Calculations on AgAlTiS4 [C2] with HSE06 yield an average Ti-site bond length (4 nearest neighbors) of 2.275 angstrom. With PBEsol, we obtain for Au3PO4 [P-43m] a lowest optical-branch frequency at the BZ center (negative for an imaginary mode) of -111.2 cm-1, a R at 589 nm of 14.41 %, a refractive index at 589 nm of 1.874, an extinction coefficient at 589 nm of 0.706, a refractive index at 193 nm of 2.200 and an extinction coefficient at 193 nm of 1.107. With PET-OMat-S (machine-learned potential), we obtain for Pb2S3 [P2_1/c] (under an applied pressure of 2 GPa) an average volume per atom of 26.5 Å^3/atom. Calculations on RaNiCl6 [R-3m] with r²SCANh yield a theoretical energy gap of 0.95 eV. With MACE-MPA-0 (machine-learned potential), we obtain for Cu4AgGa [Cmmm] (remark: without LO-TO splitting) a highest-frequency Γ mode without LO–TO splitting of 214 cm-1. Calculations on Zn2SnGeN4 [Pmn2_1] with GLLB-SC yield a hole effective mass (harmonic mean over directions) of 0.487 mₑ. Calculations on BaAg2CuF8 [I-4] with PBEsol yield a formation energy per atom of -1.84 eV atom⁻¹. With r2SCAN, we obtain for ZrNiSi3 [Cmmm] a N(E) within ~0.2 eV of EF of 0.199 states/eV per atom. Calculations on Ti2Mo [C2/m] with PBEsol yield an average volume per atom of 15.8 Å^3/atom. With GW (G0W0@r²SCAN), we obtain for K3AlF6 [Fm-3m] ((001) biaxial strain, ε∥ = +2%, ε⊥ = 0) a theoretical energy gap of 10.35 eV. With PBEsol, we obtain for In4GaSb2As3 [Cm] (biaxially strained by +1% in the (100) plane) an E_strain of 1.529 meV/atom and an average in-plane normal stress (+ tensile, − compressive) of 1.013 GPa. With r²SCAN+rVV10, we obtain for InSb4S7 [P-3m1] a formation energy per atom of -0.34 eV atom⁻¹. With PBEsol, we obtain for Ta2MoGe2Si4 [C2] (under an applied pressure of 9 GPa) a N(E) within ~0.2 eV of EF of 0.321 states/eV per atom. With PET-OMat-S (machine-learned potential), we obtain for Mn4Be3S6Se [R3m] a modulus of rigidity (Hill average) of 24.12 GPa, a Young's modulus E in the Hill approximation of 62.95 GPa, a C11 of 84.74 GPa, a C12 of 27.56 GPa, a C13 of 35.85 GPa and a C33 of 128.0 GPa. Calculations on TaNb2Mn3 [I4/mmm] (I4/mmm order with 56% unlike pairs) with MACE-MPA-0 (machine-learned potential) yield a formation energy per atom of -0.21 eV atom⁻¹. With WC, we obtain for FeH3 [Pm-3m] a Debye temperature ΘD from the average sound velocity of 1015 K.